Computed values

[optB88-vdW] Y5Si3 (space group P63/mcm): density of states N(E) averaged over approximately EF ± 0.4 eV = 0.644 states/eV per atom
[r2SCAN] ScNbPd14 (space group P4/mmm), Cd substituting for Pd (site 2 of 5), 1 in 28: density of states N(E) averaged over approximately EF ± 0.4 eV = 0.861 states/eV per atom
[rev-vdW-DF2] Ga6N5Sb (space group Pm), neutral Ga vacancy (site 4 of 6), 24-atom cell: density of states N(E) averaged over approximately EF ± 0.4 eV = 0.300 states/eV per atom
[rVV10] TaW2S6 (space group Cm), neutral S vacancy defect (site 2 of 6), 27-atom supercell: density of states N(E) averaged over approximately EF ± 0.4 eV = 0.361 states/eV per atom
[HISS] Ca5Sn2Sb (space group Fmmm), Zn at the Sn position, sublattice concentration 1/8: density of states N(E) averaged over approximately EF ± 0.4 eV = 0.330 states/eV per atom
[HSE06] La2Ni4P3 (space group I-4m2), neutral La vacancy defect, 36-atom supercell: density of states N(E) averaged over approximately EF ± 0.4 eV = 0.270 states/eV per atom
[HSE06] Sr2CuAgZn (space group Cm): density of states N(E) averaged over approximately EF ± 0.4 eV = 0.456 states/eV per atom, Voigt–Reuss–Hill shear modulus = 14.50 GPa, isotropic Young's modulus in the Voigt–Reuss–Hill (VRH) scheme = 37.21 GPa, mixing energy relative to Sr2Cu2Zn and Sr2Ag2Zn in the Immm structure = 7.207 meV atom⁻¹, Poisson's ratio νH in the Hill approximation = 0.283, polycrystalline P-wave velocity = 3.072 km/s
[r2SCAN] YZn6Ga2 (space group P4/mmm), neutral Y vacancy defect, 36-atom supercell (remark: doubtful): density of states N(E) averaged over approximately EF ± 0.4 eV = 0.245 states/eV per atom
[rev-vdW-DF2] In5Al (space group Cmmm), neutral interstitial H atom, 36-atom supercell: density of states N(E) averaged over approximately EF ± 0.4 eV = 0.442 states/eV per atom
[HSE06] NiZn6 (space group Cmcm), Cd at the Zn position (next to 2 Ni and 7 Zn), sublattice concentration 1/24: density of states N(E) averaged over approximately EF ± 0.4 eV = 0.214 states/eV per atom
[LDA] LaIBr (space group P21/m): density of states N(E) averaged over approximately EF ± 0.4 eV = 0.718 states/eV per atom
[r2SCAN+SOC] GeSiC (space group P1) (remark: doubtful): density of states N(E) averaged over approximately EF ± 0.4 eV = 0.119 states/eV per atom